Calculated properties

crystal, symmetry, case, functional, remark, result
TaBTe, #166, -, DFT (r2SCAN), doubtful: it includes the strain energy of another functional's geometry, formation energy from the elements -0.51 eV per atom
SnTaZrSe6, #156, -, HSE06+D3(BJ), -, V/N 22.8 Å3/atom
ZrWS2Se2, #156, +0.8% biaxial strain in the (0001) plane, GFN1-xTB (tight binding), doubtful: it relaxed to a cell whose proportions differ from the given one's by over 8%; without LO-TO splitting, highest optical phonon frequency at Γ 369 cm⁻¹
Pb4SSe2Te, #160, -, DFT-PBEsol, -, V/N 37.2 Å3/atom
AlIn2La, #123, -, optB88-vdW, -, N(E) within ~0.2 eV of E_F 0.499 states/eV per atom
AlNi4Ge3, #229, -, PET-OMat-S (machine-learned potential), -, B_0 135 GPa
ZnAgHf4, #123, -, DFT (r2SCAN), -, basal-plane resistivity due to electron-phonon scattering at 300 K 34.32 μΩ cm; c-axis electron-phonon resistivity at 300 K 63.32 μΩ cm; electron-phonon mass enhancement parameter λ 0.340; electron mean free path at 300 K 5.845 nm
Al3NiRu2, #123, -, hybrid DFT (HSE06), without LO-TO splitting, highest optical phonon frequency at Γ 379 cm⁻¹